We ran r2SCAN on a neutral Gd-on-Sr antisite in Sr2GdRuO6 (space group P21/c) (40-atom cell) (remark: not the ground state) and found that its net spin moment of the cell is 46 μB and its largest spin moment on one atom is 6.771 μB.
We ran AM05 on LaY<sub>2</sub>B<sub>6</sub> (space group R-3m, no. 166) and found that its density of states within about 0.4 eV of the Fermi level is 0.415 states/eV per atom.
We ran r2SCAN on a (010) film of Ti2GaGe3 (about 11 Å thick (on the ordered crystal's own axes), with Zr for the outermost Ti) and found that its work function is 4.35 eV.
We ran LDA on a neutral Ba vacancy (site 4 of 4) in Ba7Sb4O (space group C2/m) (36-atom cell) and found that its net spin moment of the cell is 1.904 μB and its largest spin moment on one atom is 0.266 μB.
We ran WC on the (110) PdAu<sub>8</sub> surface (space group I4/mmm, no. 139) (film 18.2 angstroms in thickness) and found that its density of states within about 0.2 eV of the Fermi level is 0.314 states/eV per atom.
We ran PET-OMat-S (machine-learned potential) on ordered SrNi<sub>2</sub>Mg<sub>1.5</sub>Zn<sub>1.5</sub> (space group Cmmm, no. 65) and found that its bulk modulus is 61 GPa.
We ran PBEsol on ordered Sr<sub>0.5</sub>Ca<sub>0.5</sub>Mg<sub>4</sub>Ge<sub>3</sub> (space group I4/mmm, no. 139) and found that its density of states within about 0.4 eV of the Fermi level is 0.215 states/eV per atom, its shear modulus (Hill average) is 34.51 GPa, its Young's modulus (Hill average) is 84.63 GPa, its highest zone-centre vibration of the computed cell is 295.2 cm⁻¹, its energy of mixing from SrMg4Ge3 and CaMg4Ge3 in the P4/mmm structure is 1.046 meV/atom and its Poisson's ratio (Hill average) is 0.226.
When a neutral Te vacancy (next to 4 Ga and 2 In) in In2GaTe2Se (space group I4mm) (30-atom cell) is calculated with HSE06, the density of states within about 0.4 eV of the Fermi level is 0.271 states/eV per atom.
When a Ni-on-Pd substitution (NiPd) (site 1 of 2) in Pd<sub>3</sub>Au<sub>12</sub>In (space group P4/mmm, no. 123) (site fraction 1/6) is calculated with MACE-MPA-0 (machine-learned potential), the substitution energy is 0.75 eV.
When a neutral vacant Ba site (VBa) in BaPd<sub>2</sub>SnSb (space group P4/nmm, no. 129) (30-atom simulation cell, with respect to the elemental phases) is calculated with r2SCAN, the formation energy is 4.00 eV.
When a Zr-on-Ta substitution (ZrTa) in potassium tantalum oxide (space group C2/m, no. 12) (site fraction 1/6) is calculated with HSE06, the substitution energy is 1.24 eV.
When the (110) cubic cesium sodium iron chloride surface (film 14.5 angstroms in thickness) is calculated with PBEsol, the ionization energy is 5.96 eV.
We ran r2SCAN+rVV10 on the (11-20) HfZrCS surface (space group R3m, no. 160) (film 10.1 angstroms in thickness) and found that its density of states within about 0.2 eV of the Fermi level is 0.394 states/eV per atom.
When a sheet of Sn2Mo2S5Se3 (space group Cm) (1 layer) is calculated with rVV10, the computed smallest direct gap is 0.367 eV.
When Hf<sub>2</sub>GaN (space group P6<sub>3</sub>/mmc, no. 194) is calculated with v2-sregTM, the density of states within about 0.2 eV of the Fermi level is 0.300 states/eV per atom.
When a Te-on-Sn substitution (TeSn) in 4H-tin(IV) sulfide (space group P6<sub>3</sub>mc, no. 186) (site fraction 1/18) is calculated with r2SCAN+D3(BJ), the substitution energy is 1.90 eV.